Simulation summary

wurtzite ZnO (P63mc), In on Zn's site next to a vacancy of O, net spin 1 μB at charge +2 and 0 μB at charge +1 by HSE06 + one-dimensional multiphonon theory (remark: one charge is never the lowest (negative U); the pair isn't bound at some charges; such values missed their lab check badly, and real capture can be far faster) → direct multiphonon hole capture cross-section at 300 K, charge state +1 2e-19 cm², direct multiphonon hole capture cross-section at 150 K, charge state +1 1.8e-20 cm², direct multiphonon hole capture cross-section at 450 K, charge state +1 5.7e-19 cm², nonradiative hole capture coefficient at 300 K, direct multiphonon emission, for a centre initially in charge state +1 1.8e-12 cm³/s, E$_a$ of the hole-capture cross-section σ$_p$(T) around 300 K (initial charge state q = +1) 0.08 eV
C1 Ta1 (Fm$\bar{3}$m), unsupported (100) film with a thickness of 2.23 nm, made, at 300 K, for charge transport in the [011] direction in a slab of 10 atomic planes by RPBE on rescaled r2SCAN geometries (remark: not checked against measurements) → ballistic conductance per unit width for a Fermi level shift of -0.2 eV 26.9 G₀/nm, ballistic conductance per unit width for a Fermi level shift of -0.1 eV 27.8 G₀/nm, ballistic conductance per unit width for a Fermi level shift of +0.1 eV 30.1 G₀/nm, ballistic conductance per unit width for a Fermi level shift of +0.2 eV 34.2 G₀/nm
Ru(0001), with a quarter layer of O in hcp hollows (2×2), band of the C-C stretch of CH bonded to two C and Ru (mixed with the bend of CH bonded to two C and Ru; the highest in wavenumber of 4 such; 2 modes per cell) at the reacting site after the step RuCp2 → Ru(C5H5)* + C5H5*, 1.0 nm² cell by rev-vdW-DF2 (remark: another conformer than in r2SCAN+rVV10; the product may have lower forms) → average length of the bonds undergoing the stretching vibration 1.435 Å
amorphous mixed oxide of indium, gallium and zinc in the atomic proportions 3:1:1, In atom (bonded to 6 O and 1 H; to 6 O without the defect; 2.11 Å from the defect) at an O vacancy with one H 2.8 Å away (charge -1; as H on metal; the missing O was bonded to 3 In; the metals nearest to the vacant site are In at 1.6 Å, In at 1.8 Å, In at 2.3 Å, In at 3.2 Å and Ga at 3.6 Å) by r2SCAN (remark: not checked against measurements; a learned potential made the glass; it may ionize in a larger cell; metals trap two of the electrons, and in HSE06 such forms are almost never as stable as charge +1; without the cell's charged background, about 0.2 eV higher per unit of positive charge; with the core hole its sign may differ) → initial-state In 1s core-level shift (CLS) from the mean In binding energy in the defect-free film -0.22 eV, In 1s BE shift (initial state only, same atom, defective minus pristine) -0.01 eV
bare hexagonal La2O3(0001), reacted HBr (split into Br (on La) and H (on O)), coverage 0.83 per nm² by r2SCAN on r2SCAN+rVV10 geometries (remark: other products may be lower) → change in vacuum level on adsorption (after minus before) 0.55 eV
gas-phase ion-pair dissociation e⁻ + TaCl$_4$(NiPr$_2$) → TaCl$_3$(NiPr$_2$)⁺ + Cl⁻ + e⁻ by ωB97M-V//ωB97X-D3(BJ) (remark: not checked against measurements) → E$_{th}$ (thermochemical, 0 K) 6.28 eV
binding of C$_2$H$_4$O$_2$ to [B(C$_2$H$_3$O$_2$)(OH)$_2$] in water to give [B(C$_2$H$_3$O$_2$)$_2$(OH)(H$_2$O)], ligand, in any protonation state: acetate by ωB97M-V/SMD//B3LYP-D4 with 12 explicit outer waters plus a DLPNO-CCSD(T) correction found without them (remark: not checked against measurements, and ωB97M-V/SMD's mean absolute error on binding constants is 2.5 log units) → log10 equilibrium constant (25 °C) 0.0
V_O near the orthorhombic HfO$_2$(100)/amorphous SiO$_2$ interface, 1.8 Å into the orthorhombic HfO2 from interface 1, at a site bonded to 3 Hf, Fermi level at the VBM of orthorhombic HfO2, against O2 molecules by HISS (remark: one site in one model; not checked against measurements) → defect formation energy in charge state +1 2.27 eV, defect formation energy in charge state 0 6.90 eV, defect formation energy in charge state -1 12.94 eV, defect formation energy in charge state -2 18.46 eV
3C-SiC (F$\bar{4}$3m), Cr dopant on a Si site (Cr$_{\mathrm{Si}}$), q = +1, 1 unpaired spin, defect density 1e20 cm⁻³, without phonon-carrier scattering by r2SCAN + T-matrix and Boltzmann transport (remark: this method missed its lab check on dopants that give free carriers; leaves out scattering by the defect's spin or reorientation) → average mass-only phonon-defect scattering rate at 2 THz 0.051 ns⁻¹, average mass-only phonon-defect scattering rate at 3 THz 0.30 ns⁻¹, average mass-only phonon-defect scattering rate at 4 THz 1.2 ns⁻¹, average mass-only phonon-defect scattering rate at 6 THz 14 ns⁻¹, average mass-only phonon-defect scattering rate at 8 THz 79 ns⁻¹, average mass-only phonon-defect scattering rate at 12 THz 37 ns⁻¹
non-crystalline In-Zn oxide of metal composition In:Zn = 1:3, O atom (bonded to 3 In and 1 Zn at 2.07 to 2.45 Å), melt-quench model no. 7, without defects by r2SCAN (remark: such values missed their lab check; a learned potential made the glass) → ¹⁷O quadrupole coupling constant (C_Q) 4.17 MHz, electric field gradient asymmetry parameter 0.79
bare β-Ga$_2$O$_3$(010), reaction NH3 → NH2* + H* (dissociative adsorption), A = 1.37 nm² per surface cell by r2SCAN+rVV10 (remark: not checked against measurements) → adsorption energy before reaction, E(adsorbed) − E(separated) -2.01 eV, reaction energy from separated reactants to product -2.55 eV, reaction energy relative to the separated reactants, product at the best site found -2.86 eV
isolated Ni adatom at the A step of stepped Re(0001) (square microfacet) by transition-state theory on PBEsol with r2SCAN+rVV10's prefactor (remark: the same calculation in r2SCAN+rVV10 missed its lab check on barriers) → interlayer mass-transport rate per path, hopping mechanism, downward, at 25 °C 11 s⁻¹, interlayer mass-transport rate per path, hopping mechanism, downward, at 100 °C 2300 s⁻¹, interlayer mass-transport rate per path, hopping mechanism, downward, at 250 °C 1e+06 s⁻¹, interlayer mass-transport rate per path, hopping mechanism, downward, at 400 °C 2.9e+07 s⁻¹
ligand dissociation Ru(CH$_3$NC(CH$_3$)NCH$_2$)* → Ru* + CH$_3$NC(CH$_3$)NCH$_2$* on the mixed Al/Ru-terminated (110) face of RuAl by r2SCAN+rVV10//rev-vdW-DF2 (remark: this method puts whole depositions too far uphill; the slab's lower magnetic state isn't used) → ΔE$_r$ (each adsorbed species calculated separately) 0.13 eV
V_O near the orthorhombic Hf$_{0.5}$Zr$_{0.5}$O$_2$(100)/amorphous Al$_2$O$_3$ interface, 0.8 Å into the orthorhombic Hf0.5Zr0.5O2 from interface 1, total charge 0, reaction: the O vacancy + H2 → 2 H on its cations by HSE06 + transition-state theory with a kT/h prefactor (remark: one path at one site in one model; the bonds that change differ from those named; a carrier stays in the bands, so the reacting atoms have another charge; not checked against measurements) → log10 of the backward rate constant in s⁻¹, including ZPE correction, at 125 °C 6.4, log10 of the backward rate constant in s⁻¹, including ZPE correction, at 400 °C 9.3
amorphous In-Ga oxide (In:Ga = 1:2), O atom (bonded to 2 In and 2 Ga; 2.50 Å from the defect) at an O vacancy holding one H (charge -1; as H on metal; the missing O was bonded to 3 In and 1 Ga; nearest metals Ga at 1.8 Å, In at 2.2 Å, In at 2.4 Å, In at 2.7 Å and Ga at 2.8 Å) by r2SCAN (remark: not checked against measurements; a learned potential made the glass; metals trap two of the electrons, and in HSE06 such forms are almost never as stable as charge +1; includes a lasting rearrangement of the glass; without the cell's charged background, about 0.2 eV higher per unit of positive charge; with the core hole its sign may differ) → initial-state O 1s core-level shift (CLS) from the mean O binding energy in the defect-free film 0.51 eV, O 1s BE shift (initial state only, same atom, defective minus pristine) 0.13 eV
non-crystalline Ga-Zn oxide of metal composition Ga:Zn = 1:5, Zn atom (bonded to 4 O; 3.59 Å from the defect) at interstitial H (charge -1; as a hydroxyl; nearest metals Ga at 2.4 Å, Zn at 2.4 Å, Zn at 2.8 Å, Zn at 3.0 Å and Zn at 3.1 Å) by LAK on r2SCAN geometries (remark: such values missed their lab check; a learned potential made the glass; metals trap two of the electrons, and in HSE06 such forms are almost never as stable as charge +1; includes a lasting rearrangement of the glass) → C_Q (e²qQ/h) of ⁶⁷Zn 22.0 MHz
abstraction CoH(PF$_3$)$_4$(g) + Cl(g) → Co(PF$_3$)$_4$(g) + HCl(g) by r2SCAN-D4//ωB97X-D3(BJ) (ωB97X-V for some structures) (remark: the same calculation in ωB97M-V missed its lab check on activation energies) → Δ‡H at 298 K (doublet PES, referenced to separated reactants) -92.0 kJ mol⁻¹
a bilayer of HfSSe (S-Hf-Se from the bottom) on GaSe midway between AbbA BaC and AbbA CbA stacking, sites lettered from the bottom, anions in capitals, strained to a common lattice by HSE06-D3(BJ) on r2SCAN+rVV10 geometries (remark: not checked against measurements; sensitive to the layer spacing, which this method didn't relax) → ΔE vs. AbbA BaC stacking 13.03 meV per unit cell
H-passivated Si(111) surface with one H bonded to each top-layer Si, band of the Hf-N stretch of N bonded to two C and Hf (mixed with the rock of CH3 bonded to C; 2 modes per cell) at the reacting site after the step Si-H* + Hf(NEtMe)4 → Si-Hf(NEtMe)3* + HNEtMe, in-plane cell area of 1.2 nm² by PBEsol (remark: not checked against measurements; the product may have lower forms; rough, from few k-points) → IR intensity per cell summed over both in-plane directions 79 km/mol
gas-phase silylation YCp3 + SiH4 → Y(SiH3)Cp2 + CpH by ωB97M-V//ωB97X-D3(BJ) (remark: not checked against measurements) → reaction enthalpy ΔH$_r$ (298 K) 171.2 kJ mol⁻¹, Gibbs free energy of reaction at 100 °C and 1 bar 138.6 kJ mol⁻¹, Gibbs free energy of reaction at 200 °C and 1 bar 130.7 kJ mol⁻¹, Gibbs free energy of reaction at 300 °C and 1 bar 123.0 kJ mol⁻¹, Gibbs free energy of reaction at 400 °C and 1 bar 115.5 kJ mol⁻¹
monoclinic ZrO$_2$ (P2$_1$/c), complex formed by a F interstitial defect and a Nb dopant on a Zr site (F$_{\mathrm{i}}$–Nb$_{\mathrm{Zr}}$), -2 charge state, S = 1, near-C1 symmetry by DD-PBE0 on HSE06 geometries → total fluorine spin population 0.01 electrons, total niobium spin population 1.44 electrons, total oxygen spin population 0.41 electrons, total zirconium spin population 0.14 electrons
α-cristobalite SiO$_2$(101) surface with 4.9 single silanol groups per nm², band of the Si-O stretch of OH bonded to Si (mixed with the motion of the slab's own bonds; bend of OH bonded to Hf and Si; 5 modes per cell) at the reacting site after the step O-H* + Hf(OMe)4 → O-Hf(OMe)3* + MeOH, in-plane cell area of 1.6 nm² by PBEsol (remark: not checked against measurements; the product may have lower forms; rough, from few k-points) → IR intensity per cell summed over both in-plane directions 470 km/mol
surface reaction SiH(CH$_3$)$_3$_ads → SiH(CH$_3$)$_2$_ads + CH$_3$_ads on Mo(110) with a Cl precoverage of 8.0 × 10¹⁴ atoms/cm², in-plane cell area 1.12 nm² by harmonic transition-state theory on RPBE//rev-vdW-DF2 (remark: the barrier may be too high, as the path starts above the reactants' lowest state; the layer rearranges into a higher form than its reference, and a lower one may exist; may be too fast, as any rise to the separated fragments isn't counted; the reactant is unbound in this method, so this means little) → log10 k$_{fwd}$ (s⁻¹) at 200 °C -29.2, log10 k$_{fwd}$ (s⁻¹) at 300 °C -22.3, log10 k$_{fwd}$ (s⁻¹) at 400 °C -17.5
hydroxylated α-Al2O3(0001), with 5.1 terminal OH and 5.1 bridging OH per nm², recoil ejection of OH from the surface, OH with 1 O-Al bond to the surface given a translational kick straight out along the normal, its O starting 0.61 Å under the highest atom, in a 1.37 nm² cell at 0 K by HSE06 on r2SCAN geometries (remark: not checked against measurements) → frozen-fragment dissociation energy for loss of neutral OH 5.84 eV
interstitially incorporated La in amorphous ZrSiO$_4$, electron chemical potential at midgap by DD-PBE0 on r2SCAN geometries (remark: not checked against measurements; a learned potential made the glass) → energetically favoured charge state 3 e
wurtzite BeO (P6$_3$mc), Au interstitial defect (Au$_{\mathrm{i}}$), at the lowest point of the migration energy curve by r2SCAN (remark: a rival form or path lies close; not checked against measurements) → relaxation volume for q = +1, E$_F$ at the VBM 25.6 Å3, relaxation volume of the defect with charge +1, electron chemical potential at the CBM 33.5 Å3
HfZrO4 (Pc), Al on Hf's site next to N on O's site, polar orthorhombic phase, Hf and Zr in alternate (001) planes, charge +3, spin 1/2, on the O site with 2 Hf and 1 Zr at a mean 2.11 Å, about C1 symmetry, nucleus: Al with 4 O at 1.79 to 1.89 Å, 1 N at 1.94 Å, 1 Hf at 2.91 Å and 1 Zr at 2.93 Å, part of the defect, 1.94 Å from the atom with the most spin by r2SCAN on HSE06 geometries → ²⁷Al quadrupolar coupling constant 12.4 MHz, ∫(ρ↑ − ρ↓) dV over the atom's Voronoi cell 0.015 electrons
non-crystalline In-Ga oxide of metal composition In:Ga = 3:1, In atom (bonded to 5 O at 2.02 to 2.26 Å), melt-quench model no. 6, without defects by r2SCAN (remark: such values missed their lab check, which had only other elements; a learned potential made the glass) → quadrupole coupling constant C_Q of ¹¹⁵In -373 MHz, electric field gradient asymmetry parameter 0.74
monoclinic HfO$_2$ (P2$_1$/c), complex formed by a Sr dopant on a Hf site and a Sn dopant on a Hf site (Sr$_{\mathrm{Hf}}$–Sn$_{\mathrm{Hf}}$), charge -1, spin 1/2, about C1 symmetry, nucleus: Hf with 7 O at 2.04 to 2.21 Å, 2.17 Å from the atom with the most spin by DD-PBE0 on HSE06 geometries (remark: this charge is never the stable one; the isotropic part lacks core polarization) → Hf-177 isotropic HFCC -9.37 MHz, ¹⁷⁷Hf dipolar HFC A$_{dip}$ (A∥ = A$_{iso}$ + 2A_dip) -0.48 MHz
amorphous mixed oxide of indium, gallium and zinc in the atomic proportions 2:1:1, In atom (bonded to 6 O; 2.88 Å from the defect) at interstitial H (charge +1; as a hydroxyl; nearest metals In at 2.5 Å, In at 2.5 Å, Ga at 2.5 Å, Ga at 2.5 Å and In at 2.9 Å) by LAK on r2SCAN geometries (remark: such values missed their lab check, which had only other elements; a learned potential made the glass) → quadrupole coupling constant C_Q of ¹¹⁵In 219 MHz
interstitial H near the interface of Si$_3$N$_4$ on the polar faces of GaN, 3.7 Å from interface 1 on the GaN side, Ga-polar GaN(0001)/Si$_3$N$_4$, bound to 1 N in the +1 charge state and 2 Ga in the -1 state by HISS (remark: one site in one model; the H stays a proton, with its electrons on the stack's own atoms; its depth differs with its charge; the same calculation in HSE06 missed its lab check) → effective electron correlation energy, U_eff, of the defect in charge state 0 -0.88 eV
pristine Si$_{0.5}$Ge$_{0.5}$(100) with buckled dimers in a p(2×2) arrangement, surface Si atom (bonded to 2 Si and Ge, and to C of the adsorbate; 0.7 Å below the adsorbate-free surface's top heavy atom) beside reacted Mo(CO)6 (split into C5MoO5 (on Ge and Si) and CO (on Si)), surface coverage 0.82 nm⁻² by PBEsol ΔSCF on r2SCAN+rVV10 geometries (remark: its lab check passed, but had no case like this; one random arrangement of the alloy; other products may be lower) → Si 2p3/2 core ionization energy (relative to the vacuum level of the surface with no adsorbate, calibrated using one experimental peak) 104.89 eV, ΔBE(Si 2p3/2) vs. the substrate peak 0.60 eV